| crystal | symmetry | case | method | result |
|---|---|---|---|---|
| Al4CuPd3La2 | P-4m2 | Li-for-Pd substitution (Li_{Pd}) (4-fold site), site fraction 1/12 | PET-OMat-S (machine-learned potential) | energy of substitution 1.63 eV |
| ordered Ta0.5Nb0.5Mo | P4/mmm | - | HISS | density of states within about 0.4 eV of the Fermi energy 0.617 states/eV per atom |
| Ta2S | - | two-dimensional (2D) nanosheet | vdW-DF3-opt2 | theoretical gap between the highest occupied and lowest unoccupied levels 0.000 eV |
| In2FeSe4 | I-4 | Bi-for-Fe substitution (Bi_{Fe}), site fraction 1/5 | DFT-r2SCAN | net spin magnetic moment per cell 15 μ_B; highest spin magnetic moment among all atomic sites 3.335 μ_B |